In-Zn-O in the amorphous phase (In:Zn at. ratio 1:3), H atom (neighbours Zn at 1.62 Å (which has 3 O), Zn at 1.93 Å (4 O), In at 2.22 Å (5 O); nearest O at 2.37 and 2.77 Å) at interstitial H (charge -1; as H on metal; nearest metals Zn at 1.6 Å, Zn at 1.9 Å, In at 2.2 Å, Zn at 3.0 Å and Zn at 3.1 Å); LAK on r²SCAN geometries (remark: such values missed their lab check, which had only other elements; a learned potential made the glass; usually not the lowest form at this charge); ²H quadrupole coupling C_Q (eQV_zz/h) 0.060 MHz; EFG asymmetry parameter η 0.45
amorphous In-Ga-Zn oxide (In:Ga:Zn = 1:1:4), H atom (neighbours Zn at 1.57 Å (which has 3 O), In at 2.02 Å (4 O); nearest O at 2.36 and 2.54 Å) at an O vacancy with one H 3.6 Å away (charge -1; as H on metal; the missing O was bonded to 2 In and 2 Zn; the metals nearest to the vacant site are In at 1.8 Å, In at 2.1 Å, Zn at 2.3 Å, Zn at 2.4 Å and In at 3.5 Å); LAK on r²SCAN geometries (remark: such values missed their lab check, which had only other elements; a learned potential made the glass; it may ionize in a larger cell; metals trap two of the electrons, and in HSE06 such forms are almost never as stable as charge +1); ²H quadrupole coupling C_Q (eQV_zz/h) 0.080 MHz; EFG asymmetry parameter η 0.23
amorphous Ga2O3 (a-Ga2O3), H atom (of a hydroxyl; nearest O at 0.987 and 1.69 Å; its O has Ga at 1.89 Å (which has 5 O), Ga at 1.99 Å (4 O)) at interstitial H (charge -1; as a hydroxyl; nearest metals Ga at 2.4 Å, Ga at 2.5 Å, Ga at 2.7 Å, Ga at 2.7 Å and Ga at 2.8 Å); LAK on r²SCAN geometries (remark: such values missed their lab check, which had only other elements; a learned potential made the glass; metals trap two of the electrons); ²H quadrupole coupling C_Q (eQV_zz/h) 0.220 MHz; EFG asymmetry parameter η 0.09
amorphous Ga-Zn oxide (Ga:Zn = 1:1), H atom (neighbours Ga at 1.71 Å (which has 3 O), Ga at 1.80 Å (3 O); nearest O at 2.77 and 2.83 Å) at an O vacancy holding two H (charge +2; as one H on metal and a hydroxyl; the missing O was bonded to 2 Ga and 1 Zn; nearest metals Ga at 1.9 Å, Ga at 1.9 Å, Ga at 3.5 Å, Zn at 3.8 Å and Ga at 3.8 Å); HSE06 on r²SCAN geometries (remark: such values missed their lab check, which had only other elements; a learned potential made the glass; includes a lasting rearrangement of the glass); ²H quadrupole coupling C_Q (eQV_zz/h) 0.069 MHz; EFG asymmetry parameter η 0.25
non-crystalline In–Ga–Zn oxide with [In]:[Ga]:[Zn] = 2:1:2, H atom (neighbours Zn at 1.65 Å (which has 3 O), Ga at 2.03 Å (4 O), Zn at 2.05 Å (4 O); nearest O at 2.44 and 2.71 Å) at interstitial H (charge -1; as H on metal; nearest metals Zn at 1.7 Å, Ga at 2.0 Å, Zn at 2.0 Å, Ga at 3.1 Å and Zn at 3.2 Å); r2SCAN meta-GGA (remark: such values missed their lab check, which had only other elements; a learned potential made the glass; usually not the lowest form at this charge); ²H quadrupole coupling C_Q (eQV_zz/h) 0.053 MHz; EFG asymmetry parameter η 0.31
In-Zn-O in the amorphous phase (In:Zn at. ratio 5:1), H atom (neighbours In at 1.88 Å (which has 5 O), In at 1.94 Å (4 O); nearest O at 2.64 and 2.65 Å) at an O vacancy holding one H (charge +1; as H on metal; the missing O was bonded to 3 In; nearest metals In at 1.9 Å, In at 2.0 Å, In at 2.1 Å, Zn at 3.5 Å and In at 3.5 Å); r2SCAN meta-GGA (remark: such values missed their lab check, which had only other elements; a learned potential made the glass); ²H quadrupole coupling C_Q (eQV_zz/h) 0.057 MHz; EFG asymmetry parameter η 0.07
In-Ga-O in the amorphous phase (In:Ga at. ratio 3:1), H atom (neighbours In at 1.74 Å (which has 4 O), In at 2.32 Å (5 O); nearest O at 2.40 and 2.62 Å) at an O vacancy holding one H (charge -1; as H on metal; the missing O was bonded to 4 In; nearest metals In at 1.7 Å, In at 2.3 Å, In at 2.4 Å, In at 2.7 Å and In at 3.2 Å); LAK on r²SCAN geometries (remark: such values missed their lab check, which had only other elements; a learned potential made the glass; it may ionize in a larger cell; metals trap two of the electrons, and in HSE06 such forms are almost never as stable as charge +1); ²H quadrupole coupling C_Q (eQV_zz/h) 0.053 MHz; EFG asymmetry parameter η 0.38
non-crystalline In–Ga–Zn oxide with [In]:[Ga]:[Zn] = 2:1:1, H atom (of a hydroxyl; nearest O at 0.981 and 2.07 Å; its O has Ga at 1.91 Å (which has 4 O), Zn at 2.00 Å (4 O), In at 2.47 Å (7 O)) at interstitial H (charge -1; as a hydroxyl; nearest metals Ga at 2.2 Å, Zn at 2.3 Å, In at 2.4 Å, In at 3.0 Å and In at 3.0 Å); HSE06 on r²SCAN geometries (remark: such values missed their lab check, which had only other elements; a learned potential made the glass; it may ionize in a larger cell; metals trap two of the electrons, and in HSE06 such forms are almost never as stable as charge +1); ²H quadrupole coupling C_Q (eQV_zz/h) 0.254 MHz; EFG asymmetry parameter η 0.05